DFT results

Compound, Symmetry, Case, Method, Result
diamond-cubic Ge, Fd-3m, "C on Ge's site next to In on Ge's site, at the measured lattice, charge -1, C3v symmetry, atom: the defect's C, with 3 Ge and 1 In as neighbours", DFT (r2SCAN), highest single-atom vibrational wavenumber with all other atoms frozen 528 cm⁻¹; middle principal Einstein frequency of the atom with the rest of the lattice held fixed 528 cm⁻¹; lowest principal Einstein frequency of the atom with the rest of the lattice held fixed 501 cm⁻¹
diamond cubic Si, Fd-3m, "S on Si's site next to Te on Si's site, charge 0, C3v symmetry, atom: the defect's S, with 3 Si as neighbours", PBEsol at r2SCAN's lattice, "Einstein frequency along the stiffest axis (all other atoms fixed, 64-site supercell, single k-point) 266 cm⁻¹"
carbon, Fd-3m, "substitutional N, charge -1, C3v symmetry, atom: the defect's N, with 3 C as neighbours", PBEsol at r2SCAN's lattice, highest single-atom vibrational wavenumber with all other atoms frozen 1009 cm⁻¹
2H-molybdenum disulfide, P6_3/mmc, "defect pair of O substituting for S and Cl substituting for S, 2H polytype, at the measured lattice, charge 0, Cs symmetry, atom: the defect's O, with 3 Mo as neighbours", DFT (r2SCAN), highest single-atom vibrational wavenumber with all other atoms frozen 493 cm⁻¹; middle principal Einstein frequency of the atom with the rest of the lattice held fixed 477 cm⁻¹; lowest principal Einstein frequency of the atom with the rest of the lattice held fixed 475 cm⁻¹
alpha-quartz SiO2, P3221, "Al on Si's site next to S on O's site, charge +2, C1 symmetry, atom: the defect's Al, with 4 O and 1 Si as neighbours", DFT (r2SCAN), highest single-atom vibrational wavenumber with all other atoms frozen 657 cm⁻¹; middle principal Einstein frequency of the atom with the rest of the lattice held fixed 530 cm⁻¹; lowest principal Einstein frequency of the atom with the rest of the lattice held fixed 288 cm⁻¹
gallium nitride, -, "defect pair of Si substituting for Ga and In substituting for Ga, charge +1, C1 symmetry, atom: the defect's Si, with 4 N as neighbours", DFT (r2SCAN), highest single-atom vibrational wavenumber with all other atoms frozen 556 cm⁻¹; middle principal Einstein frequency of the atom with the rest of the lattice held fixed 545 cm⁻¹; lowest principal Einstein frequency of the atom with the rest of the lattice held fixed 526 cm⁻¹
4H-SiC, P63mc, "interstitial C next to interstitial C, 4H polytype, charge +1, Cs symmetry, atom: the other of the defect's two C, with 2 C and 2 Si as neighbours", DFT (r2SCAN), highest single-atom vibrational wavenumber with all other atoms frozen 1182 cm⁻¹; middle principal Einstein frequency of the atom with the rest of the lattice held fixed 1031 cm⁻¹; lowest principal Einstein frequency of the atom with the rest of the lattice held fixed 436 cm⁻¹
aluminum nitride, -, "defect pair of a vacancy on the N sublattice and B substituting for Al, charge 0, Cs symmetry, atom: the defect's B, with 3 N as neighbours", RPBE at r2SCAN's lattice, highest single-atom vibrational wavenumber with all other atoms frozen 669 cm⁻¹